Crystal & System & Method & Remark & Oxygen-17 quadrupolar coupling C_Q [MHz] \\
\hline
InGaZnO4 (amorphous, low density, 5.24 g/cm³) & O atom (bonded to 1 In, 1 Ga and 1 Zn; 3.25 Å from the defect) at interstitial H (charge -1; as a hydroxyl; nearest metals Ga at 2.6 Å, In at 2.7 Å, In at 2.7 Å, In at 2.9 Å and Zn at 3.0 Å) & HSE06 on r2SCAN geometries & such values missed their lab check; a learned potential made the glass; metals trap two of the electrons, and in HSE06 such forms are almost never as stable as charge +1; includes a lasting rearrangement of the glass & 5.28 \\